Calculated properties

transition-state theory on HSE06-D3(BJ)//r2SCAN+rVV10 run on Si0.5Ge0.5(100)-(2×1):H (1 H per dimer atom), RuO4 adsorbed, A = 1.22 nm², P = 10 Pa (remark: not checked against measurements; a lower, reacted state exists; one random arrangement of the alloy) finished: log₁₀ of the equilibrium fractional surface coverage of the undissociated molecule at 250 °C, reactions excluded = -8.0
transition-state theory on ωB97M-V//r2SCAN+rVV10 run on a-HfO2 (6.7 OH/nm²), reaction [C6H4N3]* + Hf(NMe2)4 → NMe2* + [C6H4N3]Hf(NMe2)3* (Hf(NMe2)4 = tetrakis(dimethylamido)hafnium) at a full inhibitor layer of benzotriazole (bound by benzotriazole + OH* → C6H4N3* + H2O; 4.2 per nm²), A = 1.19 nm², P = 10 Pa (remark: not checked against measurements; a product has no bond to the surface, and might desorb; from a constrained structure, not a true saddle; one patch of a glass that a learned potential made; with estimated vibrations) finished: log10 of the net rate per site in s⁻¹ at 150 °C, for this reaction in the absence of competing ones = -27.1, log10 of the net rate per site in s⁻¹ at 250 °C, for this reaction in the absence of competing ones = -23.4, log10 of the net rate per site in s⁻¹ at 350 °C, for this reaction in the absence of competing ones = -20.9
transition-state theory on HSE06-D3(BJ)//r2SCAN+rVV10 run on a-SiO2 (4.1 OH/nm²), HfCl4 adsorbed on a full inhibitor layer of (dimethylamino)dimethyl(3,3,3-trifluoropropyl)silane (bound by SiMe2(C2H4CF3)(NMe2) + H* → SiC5H10F3* + C2H7N; 2.1 per nm²), 1.45 nm² periodic slab model (remark: not checked against measurements; one patch of a glass that a learned potential made; the slab has a lower form; with estimated vibrations) finished: Arrhenius activation energy for molecular desorption (250 °C) = 0.62 eV, lg(k_des/s⁻¹), molecular desorption, T = 150 °C = 9.9, lg(k_des/s⁻¹), molecular desorption, T = 250 °C = 11.3, lg(k_des/s⁻¹), molecular desorption, T = 350 °C = 12.3
rev-vdW-DF2//r2SCAN+rVV10 run on bare Ru(0001) slab, reaction Ru(tmm)(CO)3 → C7H5O3Ru* + H* (by C-H scission; Ru(tmm)(CO)3 = tricarbonyl(trimethylenemethane)ruthenium) at a full inhibitor layer of 1,3-diisopropylimidazol-2-ylidene (bound by IiPr → C9H15N2* + ½ H2; 1.9 per nm²), 1.57 nm² periodic slab model (remark: not checked against measurements; the inhibitors move aside, over an unknown barrier) finished: ΔETS (vs. separated reactants) = 0.66 eV, energy barrier with respect to the adsorbed state = 1.04 eV, TS energy on the inhibited surface relative to that on the uninhibited surface, each at its best site = 3.70 eV, adsorbed-product state energy with respect to the isolated reactants = 0.02 eV
r2SCAN+rVV10 run on amorphous MoO3 surface bearing 4.1 OH groups per square nanometer, a model of the native oxide on Mo metal, reaction C6H6N* + H2 → aniline + H* at a full inhibitor layer of aniline (bound by aniline + OH* → C6H6N* + H2O; 2.7 per nm²), 1.46 nm² periodic slab model (remark: a structure isn't fully relaxed; one patch of a glass that a learned potential made) finished: Bader charge on the reacting Mo atom in the transition state = 2.62 e, Bader charge on the reacting N atom in the transition state = -1.20 e
transition-state theory on optB88-vdW//r2SCAN+rVV10 run on clean TiSi2(001) with the C54 structure, reaction [C6H6N]* + MoCl5 → Cl* + [C6H6N]MoCl4 at a full inhibitor layer of aniline (bound by aniline → C6H6N* + H*; 4.5 per nm²), A = 1.57 nm², P = 10 Pa (remark: not checked against measurements; from a constrained structure, not a true saddle; the adsorbed precursor is ionized, so this holds only at about one per cell; the slab has a lower form; with estimated vibrations) finished: log10 of the net rate per site in s⁻¹ at 250 °C, for this reaction in the absence of competing ones = -13.8, log10 of the net rate per site in s⁻¹ at 400 °C, for this reaction in the absence of competing ones = -11.3, log10 of the net rate per site in s⁻¹ at 550 °C, for this reaction in the absence of competing ones = -9.6
transition-state theory on r2SCAN+rVV10 run on bare Cu(111), reaction SiH2(NEt2)2 → SiH(NEt2)2* + H* (SiH2(NEt2)2 = bis(diethylamino)silane) at a full inhibitor layer of butanethiol (bound by BuSH → C4H9S* + ½ H2; 6.1 per nm²), 1.48 nm² cell, gas at 10 Pa (remark: not checked against measurements; a surface atom is drawn up, over an unknown barrier; from a constrained structure, not a true saddle; its electronic state is in doubt; the final products' energy is unknown; with estimated vibrations) finished: log10 of the net rate per site in s⁻¹ at 150 °C, for this reaction in the absence of competing ones = -42.7, log10 of the net rate per site in s⁻¹ at 250 °C, for this reaction in the absence of competing ones = -35.1, log10 of the net rate per site in s⁻¹ at 350 °C, for this reaction in the absence of competing ones = -29.8
r2SCAN+rVV10 run on 0.50 ML O/W(110) in the (2×1) phase (3-fold hollow sites), reaction MoO2Cl2 → MoO2Cl* + Cl*, 1.13 nm² periodic slab model (remark: not checked against measurements; a structure isn't fully relaxed; other bonds change too) finished: ΔE_rxn (separated reactants → adsorbed products, surface annealed) = -2.91 eV
transition-state theory on rev-vdW-DF2//r2SCAN+rVV10 run on amorphous Si3N4 with 4.3 NH2 and 4.3 NH per 100 Å² of surface, reaction N-H* + Hf(NMe2)4 → N-Hf(NMe2)3* + HNMe2 (Hf(NMe2)4 = tetrakis(dimethylamido)hafnium) at a full inhibitor layer of pinacolborane (bound by HBpin + H* → BC6H12O2* + H2; 1.7 per nm²), less one molecule per cell,, A = 1.16 nm², P = 10 Pa (remark: not checked against measurements; its edge-sharing tetrahedra may be unusually reactive; one patch of a glass that a learned potential made; the slab has a lower form; with estimated vibrations) finished: decadic logarithm of the reverse reaction rate constant, k in s⁻¹, at 250 °C = 11.2, base-10 logarithm of the reactive sticking coefficient, 250 °C = -4.6
r2SCAN+rVV10 run on a-WO3 surface (4.1 OH nm⁻²) representing the native oxide of tungsten, reaction C5H13O3Si* + H2 → C5H14O3Si + H* at a full inhibitor layer of trimethoxy(propyl)silane (bound by Si(nPr)(OMe)3 + H* → SiC5H13O2* + CH4O; 2.0 per nm²), 1.46 nm² periodic slab model (remark: one patch of a glass that a learned potential made; the reference surface relaxed to a lower form) finished: Bader charge on the reacting O atom in the transition state = -1.41 e, Bader charge on the reacting W atom in the transition state = 3.07 e
r2SCAN+rVV10 run on bare Rh(111) slab, bis(ethylcyclopentadienyl)ruthenium adsorbed on a full inhibitor layer of aniline (bound by aniline → C6H6N* + ½ H2; 3.0 per nm²), 0.99 nm² periodic slab model (remark: crowded by its periodic images; r2SCAN+rVV10's magnetism here may be an artefact) finished: closest H···N contact, H of the molecule to N of an inhibitor = 2.36 angstrom, height of the precursor Ru atom above the topmost heavy atom of the undisturbed layer = 0.9 angstrom, sum of the Bader net atomic charges over the adsorbed molecule = -0.01 e
RPBE//r2SCAN+rVV10 run on clean RuO2(110), reaction HfCl4 → HfCl3* + Cl*, 1.18 nm² periodic slab model (remark: r2SCAN+rVV10 missed its lab check on barriers; its electronic state is in doubt; r2SCAN+rVV10's magnetism here may be an artefact) finished: energy barrier with respect to the adsorbed state = 0.22 eV, ΔETS (vs. separated reactants) = -0.87 eV
transition-state theory on rev-vdW-DF2//r2SCAN+rVV10 run on bare Pt(111) slab, bis(acetylacetonato)dicarbonylruthenium adsorbed, A = 1.67 nm², P = 10 Pa (remark: this method missed its lab check on desorption; its electronic state is in doubt; the adsorbed molecule has a nearly broken bond) finished: log₁₀ of the equilibrium fractional surface coverage of the undissociated molecule at 250 °C, reactions excluded = 0.0
transition-state theory on optB88-vdW//r2SCAN+rVV10 run on bare Mo(110) slab, reaction C4H7O* + H2 → C4H8O + H* at a full inhibitor layer of butanoic acid (bound by nPrCOOH → C4H7O* + O* + ½ H2; 3.9 per nm²), A = 1.54 nm², P = 10 Pa (remark: r2SCAN+rVV10 missed its lab check on layers' densities and losses; the loss may only thin the layer; the top comes before the co-reactant splits; with estimated vibrations) finished: log10 of the net rate per site in s⁻¹ at 150 °C, for this reaction in the absence of competing ones = -8.6, log10 of the net rate per site in s⁻¹ at 250 °C, for this reaction in the absence of competing ones = -5.4, log10 of the net rate per site in s⁻¹ at 350 °C, for this reaction in the absence of competing ones = -3.3, log10 of the net rate per site in s⁻¹ at 450 °C, for this reaction in the absence of competing ones = -1.7
r2SCAN+rVV10 run on native cobalt oxide, modelled as wurtzite CoO(0001) with 5.7 bridging OH/nm², reaction O-H* + Ru(PhEt)(Et-chd) → O-Ru(PhEt)(Et-chd·H)* (Ru(PhEt)(Et-chd) = (1-ethyl-1,4-cyclohexadiene)(ethylbenzene)ruthenium), 1.40 nm² periodic slab model (remark: crowded by its periodic images) finished: Bader charge on the reacting O atom in the transition state = -1.19 e, Bader charge on the reacting H atom in the transition state = 0.08 e, Bader charge on the reacting Ru atom in the transition state = 0.77 e, Bader charge on the reacting C atom in the transition state = -0.09 e
transition-state theory on r2SCAN+rVV10 run on bare TiN(100), reaction [C6H5N]H* + WOCl4 → [C6H5N]WOCl3* + HCl at a full inhibitor layer of aniline (bound by aniline → C6H6N* + ½ H2; 4.5 per nm²), less one molecule per cell,, 1.78 nm² cell, gas at 10 Pa (remark: not checked against measurements; an upper limit; with estimated vibrations) finished: base-10 logarithm of the reactive sticking coefficient, 400 °C = 0.0